Task: estimate the r2SCAN with a full core hole result for an O atom (neighbours Ga at 1.86 Å (which has 4 O), Zn at 1.93 Å (4 O), In at 2.05 Å (5 O)) in low-density non-crystalline InGaZnO₄ (mass density 5.53 g/cm³) (non-defective cell, melt-quench realization 3, spectrum broadened by 1 eV, photon energies calibrated using the experimental ZnO peak) (remark: such values missed their lab check; a learned potential made the glass).
Answer: O K-edge onset energy (σ = 0.25 Mb) 532.10 eV, intensity-weighted mean energy of the O K-edge absorption (528–548 eV) 538.68 eV, photon energy of the 1st of 2 absorption maxima at the oxygen K edge 535.7 eV and O K-edge NEXAFS peak energy (2nd peak out of 2) 543.7 eV